First-principles data

F diffusion along the symmetrical [1$\bar{1}$0] tilt boundary (Σ = 3, (111) boundary plane) in face-centred cubic Ir / RPBE (remark: the same calculation in r2SCAN missed its lab check) / energy difference between substitutional F and the most stable state of F there: 0.00 eV / energy of the F_Ir–v_Ir pair above the most favourable F configuration there: 0.15 eV / excess energy of F on an interstitial site over the most favorable F configuration there: 2.49 eV
F diffusion along the coherent interface of W(001) with TiN(001), commensurate 1:1 interface supercell, rotated 0°, TiN strained 5.9%/5.9% / RPBE (remark: the same calculation in r2SCAN missed its lab check; an idealized interface) / energy difference between substitutional F and the most stable state of F there: 0.73 eV
F diffusion along the Σ9 (221)[1-10] symmetric tilt grain boundary in fcc Rh / RPBE (remark: the same calculation in r2SCAN missed its lab check) / energy difference between substitutional F and the most stable state of F there: 0.00 eV / energy of the F_Rh–v_Rh pair above the most favourable F configuration there: 0.80 eV / excess energy of F on an interstitial site over the most favorable F configuration there: 0.49 eV